Simulation summary

[RPBE//rev-vdW-DF2] Mo(321) with adsorbed C2H2 (remark: the same calculation in rev-vdW-DF2 missed its lab check on binding energies): adsorption Gibbs free energy ΔG_ads(T, p) at T = 200 °C and p = 10 Pa, harmonic approximation = -1.92 eV, adsorption Gibbs free energy ΔG_ads(T, p) at T = 300 °C and p = 10 Pa, harmonic approximation = -1.66 eV, adsorption Gibbs free energy ΔG_ads(T, p) at T = 400 °C and p = 10 Pa, harmonic approximation = -1.40 eV